Within DFT (r2SCAN), CdSiO3 (space group R-3) is found to have a net magnetic moment of 0.00 μB/atom.
Within DFT (r2SCAN), monoclinic AsO3Th2 (space group C2/m) (temperature: 300) is found to have a lattice thermal conductivity in its best direction at 300 K by the Boltzmann equation in r2SCAN of 8.66 W/(m K), a lattice thermal conductivity in r2SCAN at 300 K in the worst direction of 3.09 W/(m K), a ratio of the lattice thermal conductivity in r2SCAN at 300 K in the best direction to that in the worst of 2.8, a mean lattice thermal conductivity with one isotope of each element at 300 K by the Boltzmann equation in r2SCAN of 6.54 W/(m K), a mean width of the phonons, as a share of their frequency, at 300 K by the Boltzmann equation in r2SCAN of 1.9 % and a free path beyond which half of the heat is carried at 300 K by the Boltzmann equation in r2SCAN of 28.6 nm.
cubic I3SbSr3 (space group Pm-3m) was studied in r²SCAN+rVV10, where its change of the mean refractive index with pressure equals 28.57 10⁻³ per GPa, its largest stress-optic coefficient equals 29.61 per TPa, its largest acousto-optic figure of merit for longitudinal sound equals 33.68 10⁻¹⁵ s³/kg and its largest Brillouin figure n⁷p²/ρv equals 809 10⁻⁹ m² s/kg.
tetragonal F9Hg6PTe4 (space group I4/m) was studied in r²SCAN with independent particles and HSE06's gap, at 589 nm, where its birefringence at 589 nm, if that lies below the direct gap equals 0.030 and its refractive index at 589 nm, if that lies below the direct gap equals 2.41.
tetragonal F4GeSr (space group P4/nmm) was studied in hybrid DFT (HSE06), where its calculated band gap equals 5.32 eV.
Within the Wannier-Mott model (on r²SCAN's masses and permittivity), CsCu3Te2 (space group C2/m) is found to have a radius of the exciton by the Wannier-Mott model of 30.8 Å and a binding energy of the exciton by the Wannier-Mott model of 0.029 eV.
tetragonal BNi4Pd2Sc2 (space group P4/mmm) was studied in DFT (r2SCAN), where its net magnetic moment equals 0.00 μB/atom.
Within r²SCAN+rVV10, monoclinic S6Sn2Zr (space group C2/m) is found to have a lowest optical vibration of 40 cm⁻¹ and a highest vibration at Γ, with the longitudinal shift of 356 cm⁻¹.
Within DFT (r2SCAN), tetragonal Ba2CaF8Pb (space group P4/mmm) is found to have a static dielectric constant of 14.5.
Within r²SCAN, harmonic, orthorhombic P2PdRbTl (space group Cmcm) (element: Rb) is found to have a lowest optical phonon at Γ (negative if imaginary) by r2SCAN of 18 cm⁻¹, a highest phonon at Γ without the LO shift by r2SCAN of 500 cm⁻¹, a lowest phonon among the waves that double the cell (negative if imaginary) by r2SCAN of 8 cm⁻¹, a most imaginary phonon (negative, or 0 if there is none) by r2SCAN of 0 cm⁻¹, a top of the phonon spectrum by r2SCAN of 500 cm⁻¹ and a mean phonon frequency by r2SCAN of 137 cm⁻¹.
tetragonal HfZnZr2 (space group P4/mmm) was studied in DFT (PBEsol), where its formation energy equals -0.14 eV/atom.
Within DFT (r2SCAN), tetragonal AsHfSi (space group P4/nmm) is found to have a volume of 17.7 Å³/atom.